Calculated properties

| Compound | Space group | System | Theory | Remark | Result |
|---|---|---|---|---|---|
| amorphous phase of In-Ga-Zn-O with 1:4:1 cation stoichiometry | - | Ga atom (bonded to 4 O; to 5 O without the defect; 2.05 Å from the defect) at an O vacancy (charge +2; the missing O was bonded to 2 Ga and 1 Zn; nearest metals Ga at 2.0 Å, Ga at 2.3 Å, Ga at 2.6 Å, Zn at 2.7 Å and In at 3.4 Å) | r²SCAN | not checked against measurements; a learned potential made the glass; includes a lasting rearrangement of the glass; without the cell's charged background, about 0.2 eV higher per unit of positive charge; with the core hole its sign may differ | initial-state Ga 1s core-level shift (CLS) from the mean Ga binding energy in the defect-free film 0.29 eV; ΔEB(Ga 1s, initial state) with respect to the same site in the defect-free cell 0.51 eV |
| zinc-blende GaAs | F-43m | Si on As's site next to a vacancy of As, charge -1, spin 1/2, about C1 symmetry, nucleus: Ga with 3 As at 2.48 to 2.49 Å, with the most spin | PBEsol on HSE06 geometries | this charge is never the stable one; the isotropic part lacks core polarization | gallium-69 contact hyperfine constant 1770 MHz; ⁶⁹Ga anisotropic hyperfine parameter b (A∥ = a + 2b) 55.3 MHz |
| α-cristobalite SiO2(101) surface with 4.9 single silanol groups/nm² | - | reaction O-GeH3* + H2O → O-GeH2(OH)* + H2 (co-reactant's ligand exchange; following O-H* + Ge2H6 → O-GeH3* + GeH4; the grafted Ge is bonded to one O of the surface; GeH3 = germyl), in-plane supercell area of 1.63 nm² | r2SCAN+rVV10 | not checked against measurements | adsorption energy prior to reaction (negative values indicate binding) -0.73 eV; overall reaction energy ΔE (isolated reactants → isolated products) -0.62 eV; ΔE (separated reactants → adsorbed products, before desorption) -0.70 eV; energy required to desorb the gaseous product 0.09 eV |
| ordered AlSb0.125As0.875 | F-43m | point defect Fe_Al, ordered alloy, 16e, local environment 3As+1Sb, average bond 2.49 Å | r2SCAN with HSE06 band edges | this method missed its lab check on levels | ZPL energy for hole capture by the -1 charge state 1.16 eV; lattice relaxation energy for hole capture by the -1 charge state 0.09 eV; spectral width of the emission at T = 300 K (h⁺ capture, initial q = -1) 0.16 eV |
| antipolar Pbca phase of HfO2 with Y and V substituted on 9.38% and 9.38% of the cation sites, respectively | - | 0 GPa, Hf26Y3V3O64 quasirandom supercell, single configuration | r2SCAN+rVV10 | - | volume per cation 32.80 Å3 |
| bilayer of GaSe-type GaInS2 (S-In-Ga-S from the bottom) on ZrS2 in AbC AccA stacking | - | stacking sequence read from the bottom up, capital letters denote anions, lattice-matched by strain | HSE06-D3(BJ) on r2SCAN+rVV10 geometries | not checked against measurements | electrostatic potential jump from the vacuum below to the vacuum above 422.8 mV |
| Ge vacancy near the SiO2/relaxed Si0.25Ge0.75(001) interface | - | z = 9.0 Å into Si0.25Ge0.75, with z = 0 at interface 2, site surrounded by 3 Ge and 1 Si nearest neighbours | HSE06 | one site in one model | integrated spin density in charge state -2 0.00 μ_B; minimum Si-Ge distance across the vacancy (q = -2) 3.01 angstrom |
| amorphous phase of In-Ga-Zn-O with 10:1:1 cation stoichiometry | - | O atom (bonded to 3 In at 2.08 to 2.13 Å), pristine, quenched model 5 | r²SCAN | such values missed their lab check; a learned potential made the glass | oxygen-17 quadrupolar coupling C_Q 4.31 MHz; EFG tensor asymmetry 0.61 |
| Mo at the Σ5 (310)[001] symmetric tilt grain boundary in bcc W | - | 1.26 solute atoms per nm² | PBEsol | the same calculation in r2SCAN missed its lab check | segregation energy at the most favorable segregation site, referenced to the lowest-energy bulk W site (negative means segregation is favorable) -0.10 eV |
| F_S–V_S complex with the vacancy across the layer in free-standing monolayer 2H-WS2 | - | - | HSE06 | the same atoms are lower as another defect; such sites, shapes and spins missed their lab check | total spin magnetization for charge state -1 0.0 μ_B; F–W bond length to the nearest neighbor (q = -1) 2.17 angstrom; QB(F) at q = -1 -0.73 e |
| unmodified ruthenium (10-10) | - | ordered monolayer of the phosphonic acid C8H19O3P (R-PO(OH)2 → RPO3H* + ½ H2, R = octyl), packing density 4.36 molecules/nm², 1 per supercell | optB88-vdW on rev-vdW-DF2 geometries | this kind of calculation missed its lab check; such changes were mostly too negative; noisy by about 0.05 eV | work function difference (coated minus uncoated) -1.53 eV |
| bilayer of α-In2Se3-type Al2Te3 (fourfold side down) sliding from AbBcA BaAcB to AbBcA CbBaC stacking | - | sites labeled bottom to top, uppercase for anions and lowercase for cations | optB86b-vdW | not checked against measurements; rough, as the gap is nearly or fully closed; sensitive to the choice of valence shells; a change to the β form may be easier than sliding | sliding barrier (out of AbBcA BaAcB stacking) 20.75 meV per unit cell; sliding barrier per area (out of AbBcA BaAcB stacking) 1.432 meV/Å²; sliding barrier (out of AbBcA CbBaC stacking) 20.45 meV per unit cell |
| W on Ga's site with added H near the interface of amorphous Al2O3 on β-Ga2O3(-201) | - | 7.0 Å into β-Ga2O3 from interface 1 | r²SCAN | one site in one model; the passivant doesn't stay bonded at the defect; not checked against measurements | binding energy of H relative to a free H atom (positive if bound), charge state +3 before and after binding 2.47 eV; binding energy (positive if bound) relative to a free H atom (Fermi level at mid-gap of β-Ga2O3) 2.16 eV |
| OH-terminated amorphous HfO2 (6.7 OH nm⁻²) | - | C atom (bonded to 3 H and Si) of intact adsorbed SiMeCl3, adsorbed at an areal density of 0.84/nm² | PBEsol ΔSCF on r2SCAN+rVV10 geometries | its lab check passed, but had no case like this; one small patch, and a learned potential made the glass; at best metastable, as a reacted form is lower; a bond of the surface opens | C 1s binding energy (referenced to the vacuum level of the adsorbate-free surface, calibrated to one measured line) 289.06 eV |
| aqueous [SiF3(SiH2BH3)]⁻ → [SiH3(BH3)]⁻ conversion by H2O with release of SiF3(OH) | - | 1 M undissociated species in pure water, implicit solvent only | DLPNO-CCSD(T)/CBS//B3LYP-D4 plus ωB97M-V/SMD solvation | checked against only a few measurements | ΔG of reaction (25 °C) -96.4 kJ mol⁻¹ |
| perovskite SrTiO3 with 1 Ba for Sr and 1 Zr for Ti in 8 formula units | - | one quasi-random cell, stress-free, space group R3, pseudocubic axes a ≤ b ≤ c, single domain at 0 K and fixed strain | LDA | the same calculation in r2SCAN+rVV10 missed its lab check; seems to include a switch that may be irreversible; the cell is polar, so this may be a frozen ferroelectric's response; omits the quantum motion that keeps real SrTiO3 non-polar | c-axis large-signal dielectric constant κ for a ±1 MV/cm field swing 210; field-induced polarization at 1 MV/cm along c (stiffer field polarity) 6.62 μC/cm2; energy storage density at 1 MV/cm in the stiffer direction along the c axis 2.99 J/cm³; induced polarization at 1 MV/cm in the softer direction along the c axis 30.38 μC/cm2; volumetric energy density stored on charging to 1 MV/cm along c with the softer bias polarity 9.77 J/cm³ |